compound; case; theory; remark; result
surface-hydroxylated (0001) α-Al2O3 (areal density of bridging OH = 15.3 nm⁻²); "C atom (in C10H24MoN3; bonded to 3 H and C; one of 6 alike) of the adsorbed product of the step O-H* + Mo(NtBu)2(NMe2)2 → O-Mo(NtBu)2(NMe2)* + HNMe2, coverage 0.73 × 10¹⁴ cm⁻²"; r²SCAN on r²SCAN+rVV10 geometries; the product may have lower forms; "ground-state Bader charge of C 0.06 e; net Bader charge of the core-ionized carbon atom, core-hole charge included -1.10 e; screening electrons gained by the adsorbate with the core hole (Bader count, which overstates charge transfer) 0.11; range (max − min) of C 1s shifts over like atoms in the initial-state approximation 0.24 eV"
clean Mo(110); C atom (bonded to H and 2 C, and to Mo of the surface) of intact adsorbed (benzene)(1,3-cyclohexadiene)ruthenium, coverage 0.89 × 10¹⁴ cm⁻²; r²SCAN on r²SCAN+rVV10 geometries; partly dissociated, with a bond stretched by over 18%; "ground-state Bader charge of C -0.26 e; net Bader charge of the core-ionized carbon atom, core-hole charge included -1.17 e; screening electrons gained by the adsorbate with the core hole (Bader count, which overstates charge transfer) 0.85"
OH/H-terminated Si(100)-(2×1) (one of each per dimer, all OH on the same side of the dimer row); "C atom (in CH3; bonded to 3 H, and to Si of the surface) of reacted AlMe3 (split into C2H7AlO (with OH from the slab, on O) and CH3 (on Si)), coverage 0.85 × 10¹⁴ cm⁻²"; r²SCAN on r²SCAN+rVV10 geometries; other products may be lower; "ground-state Bader charge of C -0.65 e; net Bader charge of the core-ionized carbon atom, core-hole charge included -1.37 e; screening electrons gained by the adsorbate with the core hole (Bader count, which overstates charge transfer) 0.27"
amorphous SiO2 after drying, with 1.4 free OH/nm² and exposed, strained Si centers; "C atom (in C4H10Al; bonded to 2 H, C and Al; one of 2 alike) of reacted AlEt3 (split into C4H10Al (on O) and C2H5 (on Si)), coverage 0.69 × 10¹⁴ cm⁻²"; r²SCAN on r²SCAN+rVV10 geometries; "one small patch, and a learned potential made the glass; the surface is metastable, as it has a lower form; other products may be lower"; "ground-state Bader charge of C -0.62 e; net Bader charge of the core-ionized carbon atom, core-hole charge included -1.35 e; screening electrons gained by the adsorbate with the core hole (Bader count, which overstates charge transfer) 0.08"
clean NiSi(010) surface (indexed in Pnma with b as the shortest axis); "C atom (bonded to H and 2 C, and to Ni of the surface; one of 2 alike) of intact adsorbed aniline, coverage 0.89 × 10¹⁴ cm⁻²"; r²SCAN on r²SCAN+rVV10 geometries; "the thin slab distorts; the surface is metastable, as it has a lower form"; "ground-state Bader charge of C -0.08 e; net Bader charge of the core-ionized carbon atom, core-hole charge included -1.20 e; screening electrons gained by the adsorbate with the core hole (Bader count, which overstates charge transfer) 0.78"
gaseous 2,4-dimethyl-1,3-pentadiene (Hdmpd); "C atom (bonded to 3 H and C; the lower in binding energy of 2 such; one of 2 alike), isolated molecule"; r²SCAN on r²SCAN+rVV10 geometries; -; "ground-state Bader charge of C 0.01 e; net Bader charge of the core-ionized carbon atom, core-hole charge included -1.13 e; range (max − min) of C 1s shifts over like atoms in the initial-state approximation 0.08 eV"
clean (0001) surface of β-Si3N4; "C atom (in CH3; bonded to 3 H, and to Si of the surface) of reacted SiMe3(NMe2) (split into C4H11NSi (on N and Si), H (on N) and CH3 (on Si)), coverage 0.67 × 10¹⁴ cm⁻²"; r²SCAN on r²SCAN+rVV10 geometries; "the surface is metastable, as it has a lower form; other products may be lower"; "ground-state Bader charge of C -0.82 e; net Bader charge of the core-ionized carbon atom, core-hole charge included -1.46 e; screening electrons gained by the adsorbate with the core hole (Bader count, which overstates charge transfer) 0.27"
bare (001) surface of C54-TiSi2; "C atom (bonded to H, 2 C and Mg; one of 6 alike) of intact adsorbed MgCp2, coverage 0.64 × 10¹⁴ cm⁻²"; r²SCAN on r²SCAN+rVV10 geometries; "the thin slab distorts; the surface is metastable, as it has a lower form; partly dissociated, with a bond stretched by over 18%"; "ground-state Bader charge of C -0.17 e; range (max − min) of C 1s shifts over like atoms in the initial-state approximation 0.34 eV"
bare monoclinic-phase HfO2 (-111) substrate; "C atom (bonded to 2 H, C and Ga; C-C 1.53 Å, C-Ga 1.98 Å) of intact adsorbed GaEt3, coverage 0.76 × 10¹⁴ cm⁻²"; r²SCAN on r²SCAN+rVV10 geometries; -; "ground-state Bader charge of C -0.32 e; net Bader charge of the core-ionized carbon atom, core-hole charge included -1.14 e; screening electrons gained by the adsorbate with the core hole (Bader count, which overstates charge transfer) 0.12"
clean W(110); "C atom (in C2H6Si; bonded to 3 H and Si, and to W of the surface) of the adsorbed product of the step SiMe3* → SiMe2* + Me* (earlier: SiMe3(NMe2) dissociates at its bond to NMe2), coverage 0.88 × 10¹⁴ cm⁻²"; r²SCAN on r²SCAN+rVV10 geometries; the product may have lower forms; "ground-state Bader charge of C -0.76 e; net Bader charge of the core-ionized carbon atom, core-hole charge included -1.40 e; screening electrons gained by the adsorbate with the core hole (Bader count, which overstates charge transfer) 0.71"
bare, unpassivated amorphous InGaZnO4; "C atom (bonded to 3 H and N; one of 6 alike) of intact adsorbed SiH(NMe2)3, coverage 0.86 × 10¹⁴ cm⁻²"; r²SCAN on r²SCAN+rVV10 geometries; "one small patch, and a learned potential made the glass; at best metastable, as a reacted form is lower; a bond of the surface opens"; "ground-state Bader charge of C 0.30 e; net Bader charge of the core-ionized carbon atom, core-hole charge included -0.80 e; screening electrons gained by the adsorbate with the core hole (Bader count, which overstates charge transfer) 0.15; range (max − min) of C 1s shifts over like atoms in the initial-state approximation 0.69 eV"
gaseous tetrakis(ethylmethylamido)tin (Sn(NEtMe)4); "C atom (bonded to 3 H and C; one of 4 alike), isolated molecule"; r²SCAN on r²SCAN+rVV10 geometries; -; "ground-state Bader charge of C 0.05 e; net Bader charge of the core-ionized carbon atom, core-hole charge included -1.11 e; range (max − min) of C 1s shifts over like atoms in the initial-state approximation 0.31 eV"
additional C atom in a-TaN; in one cell, at the most stable site, with nearby atoms Ta 2.07, Ta 2.08, Ta 2.10, Ta 2.16, Ta 2.22 Å away; r²SCAN; a learned potential made the glass; "Bader atomic charge q(C) -1.69 e; est. partial vol. of C 5.6 Å^3; largest displacement of any host atom (here N) 0.25 Å"
Ru(0001) slab with H adatoms in threefold fcc sites at full monolayer coverage; "C atom (in C4H9O; bonded to 3 H and C) of reacted butanal (turned into C4H9O (with H from the slab, on Ru)), coverage 0.99 × 10¹⁴ cm⁻²"; r²SCAN on r²SCAN+rVV10 geometries; "other products may be lower; the hole is probably overscreened in this small cell"; "net Bader charge of the core-ionized carbon atom, core-hole charge included -1.10 e; screening electrons gained by the adsorbate with the core hole (Bader count, which overstates charge transfer) 0.24"
OH-terminated anatase TiO2(001) (4.7 terminal OH nm⁻²); "C atom (bonded to 3 H and C; 2.1 Å above the adsorbate-free surface's top heavy atom) of intact adsorbed iPrOH, coverage 0.78 × 10¹⁴ cm⁻²"; r²SCAN on r²SCAN+rVV10 geometries; the real surface's full reconstruction is left out; "ground-state Bader charge of C 0.00 e; net Bader charge of the core-ionized carbon atom, core-hole charge included -1.11 e; screening electrons gained by the adsorbate with the core hole (Bader count, which overstates charge transfer) 0.09"
clean AlN(10-10) surface; "C atom (bonded to 3 H and C; one of 2 alike) of intact adsorbed acetylacetone (enol), coverage 1.08 × 10¹⁴ cm⁻²"; r²SCAN on r²SCAN+rVV10 geometries; at best metastable, as a reacted form is lower; "ground-state Bader charge of C 0.05 e; net Bader charge of the core-ionized carbon atom, core-hole charge included -1.11 e; screening electrons gained by the adsorbate with the core hole (Bader count, which overstates charge transfer) 0.15; range (max − min) of C 1s shifts over like atoms in the initial-state approximation 0.12 eV"
4H-carborundum; O_C–O_C, 4H phase, q = 0, C lattice site with 4 C–Si distances of 1.88–1.90 Å; r²SCAN; -; "q_Bader(C) for one atom 2.8 Å from the defect center -2.77 e; q_Bader(Si) for one atom 3.2 Å from the defect center 2.74 e; q_Bader(Si) for one atom 3.3 Å from the defect center 2.05 e; q_Bader(C) for one atom 3.3 Å from the defect center -2.73 e; q_Bader(Si) for one atom 3.4 Å from the defect center 2.82 e; q_Bader(C) for one atom 3.8 Å from the defect center -2.69 e"
Ir(111)-(2×2) with 0.25 ML of O in fcc sites; "C atom (bonded to 3 H and C; one of 3 alike) of intact adsorbed GaEt3, coverage 0.98 × 10¹⁴ cm⁻²"; r²SCAN on r²SCAN+rVV10 geometries; at best metastable, as a reacted form is lower; "ground-state Bader charge of C -0.04 e; net Bader charge of the core-ionized carbon atom, core-hole charge included -1.09 e; screening electrons gained by the adsorbate with the core hole (Bader count, which overstates charge transfer) 0.45"
clean Cu(111); C atom (bonded to 3 H and C) of intact adsorbed EtOH, coverage 1.14 × 10¹⁴ cm⁻²; r²SCAN on r²SCAN+rVV10 geometries; the hole is probably overscreened in this small cell; "net Bader charge of the core-ionized carbon atom, core-hole charge included -1.11 e; screening electrons gained by the adsorbate with the core hole (Bader count, which overstates charge transfer) 0.33"
gaseous (1,5-cyclooctadiene)dimethylplatinum (PtMe2(cod)); "C atom (bonded to 2 H and 2 C; one of 4 alike), one molecule in free space"; r²SCAN on r²SCAN+rVV10 geometries; -; "ground-state Bader charge of C 0.03 e; net Bader charge of the core-ionized carbon atom, core-hole charge included -1.04 e"